DFT results

## gas-phase reaction Sn(NMe2)2 → SnH(NMe2) + MeN=CH2
PBE0-D3(BJ) results
magnitude of the imaginary frequency at the transition state: 707 cm-1
d(C-H) of the breaking bond in the transition state: 1.675 Å
d(Sn-N) of the breaking bond in the transition state: 2.336 Å
length of the incipient Sn-H bond at the first-order saddle point: 1.895 Å

## gas-phase reaction Zr(tBu)(OMe)3 → ZrH(OMe)3 + Me2C=CH2
PBE0-D3(BJ) results
magnitude of the imaginary frequency at the transition state: 481 cm-1
d(C-H) of the breaking bond in the transition state: 1.698 Å
d(Zr-C) of the breaking bond in the transition state: 2.563 Å
length of the incipient Zr-H bond at the first-order saddle point: 1.909 Å

## gas-phase reaction Zr(NEtMe)4 + H2S → Zr(NEtMe)3(SH) + HNEtMe
PBE0-D3(BJ) results
magnitude of the imaginary frequency at the transition state: 262 cm-1
d(S-H) of the breaking bond in the transition state: 1.473 Å
d(Zr-N) of the breaking bond in the transition state: 2.163 Å
length of the incipient N-H bond at the first-order saddle point: 1.589 Å
length of the incipient Zr-S bond at the first-order saddle point: 3.343 Å

## gas-phase reaction ZrEt4 + H2O → ZrEt3(OH) + C2H6
PBE0-D3(BJ) results
magnitude of the imaginary frequency at the transition state: 849 cm-1
d(O-H) of the breaking bond in the transition state: 1.132 Å
d(Zr-C) of the breaking bond in the transition state: 2.416 Å
length of the incipient C-H bond at the first-order saddle point: 1.524 Å
length of the incipient Zr-O bond at the first-order saddle point: 2.218 Å

## gas-phase reaction BH2(OEt) → BH + EtOH
PBE0-D3(BJ) results
magnitude of the imaginary frequency at the transition state: 1210 cm-1
d(B-H) of the breaking bond in the transition state: 1.580 Å
d(B-O) of the breaking bond in the transition state: 1.505 Å
length of the incipient O-H bond at the first-order saddle point: 1.056 Å

## gas-phase reaction GeF4 + H2O → GeF3(OH) + HF
PBE0-D3(BJ) results
magnitude of the imaginary frequency at the transition state: 782 cm-1
d(O-H) of the breaking bond in the transition state: 1.174 Å
d(Ge-F) of the breaking bond in the transition state: 1.990 Å
length of the incipient F-H bond at the first-order saddle point: 1.183 Å
length of the incipient Ge-O bond at the first-order saddle point: 1.867 Å

## gas-phase reaction Hf(OiPr)4 → HfH(OiPr)3 + Me2CO
PBE0-D3(BJ) results
magnitude of the imaginary frequency at the transition state: 99 cm-1
d(C-H) of the breaking bond in the transition state: 2.170 Å
d(Hf-O) of the breaking bond in the transition state: 2.325 Å
length of the incipient Hf-H bond at the first-order saddle point: 1.913 Å

## gas-phase reaction GaH2(SiH3) → GaH + SiH4
PBE0-D3(BJ) results
magnitude of the imaginary frequency at the transition state: 432 cm-1
d(Ga-H) of the breaking bond in the transition state: 1.808 Å
d(Ga-Si) of the breaking bond in the transition state: 2.382 Å
length of the incipient Si-H bond at the first-order saddle point: 1.821 Å

## gas-phase reaction AlBr3 + H2S → AlBr2(SH) + HBr
ωB97M-V results
magnitude of the imaginary frequency at the transition state: 380 cm-1
d(S-H) of the breaking bond in the transition state: 1.920 Å
d(Al-Br) of the breaking bond in the transition state: 2.580 Å
length of the incipient Br-H bond at the first-order saddle point: 1.559 Å
length of the incipient Al-S bond at the first-order saddle point: 2.265 Å

## gas-phase reaction Mo(OEt)6 + NH3 → Mo(NH2)(OEt)5 + EtOH
PBE0-D3(BJ) results
magnitude of the imaginary frequency at the transition state: 821 cm-1
d(N-H) of the breaking bond in the transition state: 1.310 Å
d(Mo-O) of the breaking bond in the transition state: 2.274 Å
length of the incipient O-H bond at the first-order saddle point: 1.148 Å
length of the incipient Mo-N bond at the first-order saddle point: 2.183 Å

## the gas-phase reaction Zr(NEtMe)4 + NH3 → Zr(NH2)(NEtMe)3 + HNEtMe
PBE0-D3(BJ) results
magnitude of the imaginary frequency at the transition state: 1217 cm-1
d(N-H) of the breaking bond in the transition state: 1.282 Å
d(Zr-N) of the breaking bond in the transition state: 2.334 Å
length of the incipient N-H bond at the first-order saddle point: 1.305 Å
length of the incipient Zr-N bond at the first-order saddle point: 2.373 Å

## gas-phase reaction Te(OMe)2 → TeH(OMe) + HCHO
PBE0-D3(BJ) results
magnitude of the imaginary frequency at the transition state: 358 cm-1
d(C-H) of the breaking bond in the transition state: 1.322 Å
d(Te-O) of the breaking bond in the transition state: 2.337 Å
length of the incipient Te-H bond at the first-order saddle point: 1.937 Å